Simulation summary

Task: estimate the MACE-MPA-0 (machine-learned potential) result for a neutral Ni-on-Au antisite in Ni3Au2CuSn6 (P-31m) (36-atom cell, from the pure elements).
Answer: formation energy E_f 0.07 eV

Q: What does r2SCAN give for a neutral Mg self-interstitial (Mgᵢ) in magnesium copper oxide (MgCu₆O₈) (Fm-3m, #225) (30-site supercell, all Δμ = 0 relative to the elemental phases)?
A: The formation energy E_f is -1.32 eV.

As measured, bulk Li2SrGeS4 (tetragonal, I-42m) has a band gap of 3.75 eV.
Q: What does PBEsol give for the (100) surface of Li2SrGeS4 (I-42m) (16.3 Å film)?
A: The calculated min. direct gap is 2.169 eV.

Q: What does PBEsol give for a neutral Ga self-interstitial (Gaᵢ) in GaAlPSb (P-4m2, #115) (32-site supercell, all Δμ = 0 relative to the elemental phases)?
A: The formation energy E_f is 1.64 eV.